At the transition-state theory on r²SCAN+rVV10 level, the reaction C7H18NSi* + H2 → SiMe3(NEt2) + H* at a full inhibitor layer of (diethylamino)trimethylsilane (bound by SiMe3(NEt2) → SiC7H18N* + ½ H2; 1.9 per nm²) on bare Ru(0001) (1.57 nm² cell, gas at 10 Pa) (remark: this method missed its lab check on layers' densities and losses; other bonds change too) shows an E_a for desorption of the gaseous product (Arrhenius, 250 °C) of 0.89 eV, a log₁₀ of the Arrhenius prefactor for desorption of the gaseous reaction product, in s⁻¹, at 250 °C of 19.3 and a log10 of the desorption rate constant of the gaseous product in s⁻¹ at 250 °C of 10.7.
According to transition-state theory on ωB97M-V//r²SCAN+rVV10, the reaction O-[C3H9Si]* + Y(MeCp)3 → O-Y(MeCp)2* + [C3H9Si]MeCp (Y(MeCp)3 = tris(methylcyclopentadienyl)yttrium) at a full inhibitor layer of (dimethylamino)trimethylsilane (bound by SiMe3(NMe2) + H* → SiC3H9* + C2H7N; 2.5 per nm²), less one molecule per cell, on a-HfO2 (6.7 OH/nm²) (1.19 nm² cell, gas at 10 Pa) (remark: not checked against measurements; a higher saddle may lie on the way; a spectator ligand has slipped on or left its metal; one patch of a glass that a learned potential made; with estimated vibrations) has a base-10 logarithm of the per-site net rate in s⁻¹ at 150 °C, assuming no competing reactions of -32.4, a base-10 logarithm of the per-site net rate in s⁻¹ at 250 °C, assuming no competing reactions of -26.6 and a base-10 logarithm of the per-site net rate in s⁻¹ at 350 °C, assuming no competing reactions of -22.9.
According to r²SCAN+rVV10, bis(tert-butylimido)bis(dimethylamido)molybdenum adsorbed on a full inhibitor layer of acetic acid (bound by AcOH + OH* → C2H3O2* + H2O; 5.4 per nm²), less one molecule per cell, on a-Al2O3 (7.2 OH/nm²) (1.11 nm² cell) (remark: not checked against measurements; crowded by its periodic images; one patch of a glass that a learned potential made; the reference layer relaxed to a lower form; the slab has a lower form) has an E_ads of the molecule (negative = bound) of -1.13 eV.
According to transition-state theory on optB88-vdW//r²SCAN+rVV10, tricarbonyl(cycloheptatriene)molybdenum adsorbed on a full inhibitor layer of aniline (bound by aniline → C6H6N* + ½ H2; 2.7 per nm²) on bare W(110) slab (1.48 nm² cell) (remark: not checked against measurements; with estimated vibrations) has an Arrhenius desorption activation energy of the intact molecule at 250 °C of 0.77 eV, a log10 of the molecular desorption rate constant in s⁻¹ at 150 °C of 8.8, a log10 of the molecular desorption rate constant in s⁻¹ at 250 °C of 10.6 and a log10 of the molecular desorption rate constant in s⁻¹ at 350 °C of 11.7.
At the rev-vdW-DF2//r²SCAN+rVV10 level, tricarbonyl(trimethylenemethane)ruthenium adsorbed on a full inhibitor layer of diethyl disulfide (bound by Et2S2 → 2 C2H5S*; 2.8 per nm²) on bare TiN(100) (1.78 nm² cell) (remark: not checked against measurements; its electronic state is in doubt) shows an E_ads of the molecule (negative = bound) of -0.40 eV.
According to r²SCAN+rVV10, tricarbonyl(trimethylenemethane)ruthenium adsorbed on a full inhibitor layer of p-toluidine (bound by toluidine → C7H8N* + ½ H2; 4.0 per nm²) on bare Cu(111) slab (1.48 nm² cell) has a minimum interatomic distance between O of the adsorbed molecule and H of the inhibitor layer of 2.50 Å, a precursor Ru height relative to the top of the undisturbed layer (highest heavy atom) of 2.8 Å and a q_Bader of the adsorbed molecule of -0.02 e.
At the transition-state theory on rev-vdW-DF2//r²SCAN+rVV10 level, the reaction Ru(EtCp)(dmpd) → Ru(EtCp)* + dmpd* (Ru(EtCp)(dmpd) = (2,4-dimethylpentadienyl)(ethylcyclopentadienyl)ruthenium) on clean (001) surface of C54-type TiSi2 (1.57 nm² cell, gas at 10 Pa) (remark: this method missed its lab check on sticking probabilities; a higher saddle may lie on the way; the saddle may be that of another motion; the slab has a lower form) shows a log10(k_−1/s⁻¹) for the reverse step at 250 °C of 2.6 and a log10 of the reaction probability per impingement at T = 250 °C of 0.0.
At the transition-state theory on optB88-vdW//r²SCAN+rVV10 level, the reaction MoH2(C5H5)* + H2 → MoH3* + CpH on Si(100)-(2×1), with one H on each dimer atom, carrying the product of Si-H* + MoCp2H2 → Si-MoH2(C5H5)* + CpH (1.18 nm² cell, gas at 10 Pa) (remark: not checked against measurements; a barrierless path may exist; a higher saddle may lie on the way; the precursor's own reaction is doubtful; the saddle covers only part of the step) shows an Arrhenius activation energy for reaction from the adsorbed state (250 °C) of 1.42 eV, a log10 of the forward rate constant from the adsorbed state (s⁻¹) at 250 °C of -5.3, a log10(k_−1/s⁻¹) for the reverse step at 250 °C of 2.4 and a lg(r_f / s⁻¹) per site, reverse reaction excluded, T = 250 °C of -11.4.
According to transition-state theory on rev-vdW-DF2//r²SCAN+rVV10, the reaction C3H9Si* → CH3* + C2H6Si* at a full inhibitor layer of (diethylamino)trimethylsilane (bound by SiMe3(NEt2) → C4H10N* + SiC3H9*; 1.3 per nm²) on bare Mo(110) slab (1.54 nm² cell) (remark: r2SCAN+rVV10 missed its lab check on layers' densities and losses; faster ways of decomposing weren't searched; the product can fall back, so it assumes a further step that takes 1 s; the products may lie far above their lowest places; with estimated vibrations) has a base-10 logarithm of the per-site net rate in s⁻¹ at 150 °C, assuming no competing reactions of -0.2, a base-10 logarithm of the per-site net rate in s⁻¹ at 250 °C, assuming no competing reactions of -0.2, a base-10 logarithm of the per-site net rate in s⁻¹ at 350 °C, assuming no competing reactions of -0.2 and a base-10 logarithm of the per-site net rate in s⁻¹ at 450 °C, assuming no competing reactions of -0.3.
According to transition-state theory on rev-vdW-DF2//r²SCAN+rVV10, the reaction RuEt(CO)2* + H2 → RuH(CO)2* + C2H6 on wurtzite CoO(0001) with 5.7 bridging OH per nm² (a model of cobalt's native oxide), carrying the product of O-H* + RuCpEt(CO)2 → O-RuEt(CO)2* + CpH (1.40 nm² cell, gas at 10 Pa) (remark: not checked against measurements; a higher saddle may lie on the way; this method nearly closes the oxide's gap) has an Arrhenius activation energy for reaction from the adsorbed state (250 °C) of 0.90 eV, a log10 of the forward rate constant from the adsorbed state (s⁻¹) at 250 °C of 1.8, a log10(k_−1/s⁻¹) for the reverse step at 250 °C of -3.6 and a log10 of the reaction probability per impingement at T = 250 °C of -11.5.
At the transition-state theory on rev-vdW-DF2//r²SCAN+rVV10 level, the reaction C2H3O2* + H2 → AcOH + H* at a full inhibitor layer of acetic acid (bound by AcOH + OH* → C2H3O2* + H2O; 4.1 per nm²) on a-MoO3 surface (4.1 OH nm⁻²) representing the native oxide of molybdenum (1.46 nm² cell, gas at 10 Pa) (remark: r2SCAN+rVV10 missed its lab check on layers' densities and losses; an upper limit; from a constrained structure, not a true saddle; one patch of a glass that a learned potential made; the loss may only thin the layer; the reference surface relaxed to a lower form; with estimated vibrations) shows a base-10 logarithm of the per-site net rate in s⁻¹ at 150 °C, assuming no competing reactions of -13.7, a base-10 logarithm of the per-site net rate in s⁻¹ at 250 °C, assuming no competing reactions of -10.3, a base-10 logarithm of the per-site net rate in s⁻¹ at 350 °C, assuming no competing reactions of -8.0 and a base-10 logarithm of the per-site net rate in s⁻¹ at 450 °C, assuming no competing reactions of -6.3.
According to rev-vdW-DF2//r²SCAN+rVV10, the reaction Ru(EtCp)* + H2 → RuH(EtCp)* + H* (with that H on an atom that held the fragment) on amorphous Ta2O5 surface with an OH density of 4.7 nm⁻² and chemisorbed O-Ru(EtCp)* formed when Ru(EtCp)(dmpd) reacts at O-H* and releases Hdmpd (1.27 nm² cell) (remark: not checked against measurements; a bond of the adsorbed molecule is much longer than in the gas; one patch of a glass that a learned potential made; the precursor's own reaction is doubtful; the slab has a lower form) has an activation energy from the adsorbed state of 1.18 eV.
At the ωB97M-V//r²SCAN+rVV10 level, the reaction [C6H5O]* + Ru(EtCp)2 → EtCp* + [C6H5O]Ru(EtCp) (Ru(EtCp)2 = bis(ethylcyclopentadienyl)ruthenium) at a full inhibitor layer of phenol (bound by phenol + OH* → C6H5O* + H2O; 4.1 per nm²) on amorphous SiO2 with 4.1 OH per nm² (1.45 nm² cell) (remark: not checked against measurements; from a constrained structure, not a true saddle; one patch of a glass that a learned potential made; the slab has a lower form) shows a transition-state energy relative to the separated reactants of 4.63 eV and an activation energy from the adsorbed state of 5.71 eV.
According to optB88-vdW//r²SCAN+rVV10, the reaction HfCl4 → HfCl3* + Cl* at a full inhibitor layer of 3-hexyne (bound by hexyne → C6H9* + ½ H2; 3.2 per nm²) on bare TaN(100), cubic phase, distorted (1.54 nm² cell) (remark: not checked against measurements; its electronic state is in doubt; the ideal slab's distortion is peculiar to this cell; the inhibitors move aside, over an unknown barrier) has a reaction energy to the adsorbed products, relative to the separated reactants of 0.47 eV.
At the transition-state theory on HSE06-D3(BJ)//r²SCAN+rVV10 level, the reaction C4H10O3P* + H* → C4H10 + HO3P* at a full inhibitor layer of butylphosphonic acid (bound by BuPO3H2 + OH* → PC4H10O3* + H2O; 1.4 per nm²) on amorphous WO3 surface bearing 4.1 OH groups per square nanometer, a model of the native oxide on W metal (1.46 nm² cell) (remark: r2SCAN+rVV10 missed its lab check on layers' densities and losses; a lower path may exist; one patch of a glass that a learned potential made; with estimated vibrations) shows a decadic logarithm of the rate constant for the forward step in s⁻¹ at 250 °C of -13.8.
According to r²SCAN+rVV10, H2 adsorbed on hydroxylated monoclinic ZrO2(-111) (4.5 bridging OH per nm²) bearing the product of O-H* + MoO2Br2 → O-MoO2Br* + HBr (1.33 nm² cell) (remark: not checked against measurements) has an E_ads of the molecule (negative = bound) of -0.19 eV.